DFT results

crystal	space group	case	functional	remark	result
As₃Ge₃Rb	Pnma	P_As defect, Wyckoff position 4c at (0.12, 0.25, 0.42), growth conditions giving the defect its lowest formation energy	r²SCAN+rVV10 with HSE06 band edges	-	formation energy with the Fermi level at midgap 0.04 eV
Ba2CaAl2As4	C2/m	C on As's site, site 4i at 0.21 0 0.18	HSE06	-	transition level ε(0/-) measured from the VBM 0.04 eV; transition level ε(0/-) measured down from the CBM 0.80 eV
cobalt pyrovanadate	P2₁/c	Va_V⁰ defect, 4e (0.36, 0.74, 0.03), V-rich environment	r²SCAN+U	-	formation enthalpy 10.07 eV
LaV2O6(IO3)	Pbcm	interstitial V	HSE06	further charges may be stable	transition level ε(5+/4+) measured from the VBM 0.83 eV; transition level ε(5+/4+) measured down from the CBM 3.13 eV; transition level ε(4+/3+) measured from the VBM 1.75 eV; transition level ε(4+/3+) measured down from the CBM 2.20 eV; transition level ε(3+/+) measured from the VBM 2.17 eV; transition level ε(3+/+) measured down from the CBM 1.78 eV